MgNi2O3 [P4/mmm] | r2SCAN+U | magnetization M 0.00 μ_B/atom
RuRe<sub>2</sub>N [P-6m2] | r2SCAN | magnetization M 0.00 μ_B/atom
SnTiHf<sub>2</sub>O<sub>8</sub> [P2] | r2SCAN+rVV10 | magnetization M 0.00 μ_B/atom
Co<sub>2</sub>GdAsN [Cmcm] | r2SCAN (remark: the magnetic order is undecided) | magnetization M 0.00 μ_B/atom